tetragonal Ba11Sr4PdO16 (I4/mmm, tetragonal), (103) surface
functional: r²SCAN
remark: may be polar
γ_surf: 0.52 J m⁻²

orthorhombic Er3GaS6 (Pnnm, orthorhombic), (110) surface
functional: r²SCAN
remark: perhaps lowered by a distortion
γ_surf: 0.70 J m⁻²

monoclinic rubidium molybdate (C2/m, monoclinic), (40-1) surface
functional: r2SCAN+rVV10
γ_surf: 0.34 J m⁻²

orthorhombic Sr3Pd4Sb4 (Immm, orthorhombic), (107) surface
functional: r²SCAN
γ_surf: 0.65 J m⁻²

triclinic Fe15Pt40As (P1, triclinic), (010) surface
functional: r²SCAN
γ_surf: 1.79 J m⁻²

trigonal Pr3Al4Si6 (P-3m1, trigonal), (10-13) surface
functional: r²SCAN
γ_surf: 0.79 J m⁻²

MgHg4Te5 (P3m1), (11-22) surface
functional: r2SCAN+rVV10
γ_surf: 0.31 J m⁻²

triclinic CoNi7Si8 (P-1, triclinic), (20-1) surface, NSP calculation
functional: r²SCAN
γ_surf: 2.09 J m⁻²

tetragonal Mn3Co4Si (I4/mmm, tetragonal), (101) surface
functional: r²SCAN
γ_surf: 2.68 J m⁻²

HfZr2O (Pnna), (210) surface
functional: r²SCAN
γ_surf: 1.86 J m⁻²

TcSi (P213), (100) surface
functional: r²SCAN
γ_surf: 2.54 J m⁻²

orthorhombic Mg3Al2Ge3 (Pnma, orthorhombic), (203) surface
functional: r²SCAN
γ_surf: 0.79 J m⁻²

orthorhombic Nb4SiTe4 (Pbam, orthorhombic), (100) surface
functional: r2SCAN+rVV10
remark: perhaps lowered by a distortion
γ_surf: 0.17 J m⁻²

MgAl2Se4 (I-4), (101) surface
functional: r2SCAN+rVV10
remark: may be polar
γ_surf: 0.68 J m⁻²

tetragonal Cu8Au (I4/mmm, tetragonal), (110) surface
functional: r²SCAN
γ_surf: 1.54 J m⁻²

NaGdSe2 (R-3m), (10-14) surface
functional: r²SCAN
γ_surf: 0.43 J m⁻²